{"compound": "bare Ta(110)", "system": "surface Ta atom (bonded to H and 10 Ta, and to C and Ga of the adsorbate; 0.1 Å above the adsorbate-free surface's top heavy atom) beside reacted GaMe3 (split into CH3Ga (on Ta) and 2 × CH3 (on Ta)), coverage 0.81 per nm²", "method": "RPBE ΔSCF on r2SCAN+rVV10 geometries", "remark": "its lab check passed, but had no case like this; other products may be lower", "Ta 4f7/2 core-level binding energy relative to E_F (calibrated against one experimental peak) [eV]": 21.94, "ΔE_B(Ta 4f7/2) relative to the substrate line [eV]": 0.38}
{"compound": "TaN(100) (cubic, clean, distorted)", "system": "surface Ta atom (bonded to 5 N, and to S of the adsorbate; 0.7 Å below the adsorbate-free surface's top heavy atom) beside intact adsorbed thiophene, adsorbed at a surface density of 0.65 × 10¹⁴ per cm²", "method": "RPBE ΔSCF on r2SCAN+rVV10 geometries", "remark": "its lab check passed, but had no case like this; the thin slab distorts; the surface is metastable, as it has a lower form; the slab is probably too thin, so it may be 0.4 eV off; its calibration, in a metal, may not carry over", "Ta 4f7/2 core-level binding energy relative to E_F (calibrated against one experimental peak) [eV]": 23.75}
{"compound": "hydroxylated m-ZrO₂(1̄11) at a bridging OH coverage of 4.5 nm⁻²", "system": "Ta atom (bonded to 5 N, and to O of the surface) of intact adsorbed Ta(NMe2)5, adsorbed at a surface density of 0.75 × 10¹⁴ per cm²", "method": "r2SCAN ΔSCF on r2SCAN+rVV10 geometries", "remark": "its lab check passed, but had no case like this; its calibration, in a metal, may not carry over; at best metastable, as a reacted form is lower; a bond of the surface opens; less sure for a transition metal in a compound", "E_B(Ta 4f7/2) (adsorbate-free surface E_vac = 0, calibrated to one experimental line) [eV]": 28.57}